Task: estimate the DFT (PBEsol) result for Li3ClI2 (space group Imm2).
Answer: electron band mass 0.39 m_0

Task: estimate the DFT-LDA result for RbO4Cl (space group P42/nmc).
Answer: electron band mass 0.57 m_0

Task: estimate the r2SCAN meta-GGA result for NaNbWO6 (space group P-421m) ((001) biaxial strain, ε = -1%) (remark: doubtful).
Answer: electron band mass 0.92 m_0

Q: What does mTASK give for Cs3H2F (space group P-3m1)?
A: The electron band mass is 0.77 m_0.